DFT results

When intermetallic BaAgIn2Sn (Imm2, no. 44) is calculated with r2SCAN meta-GGA, the average volume of barium atoms by Bader partitioning is 29.2 Å³, the average volume of silver atoms by Bader partitioning is 25.9 Å³, the average volume of indium atoms by Bader partitioning is 27.6 Å³ and the average volume of tin atoms by Bader partitioning is 32.4 Å³.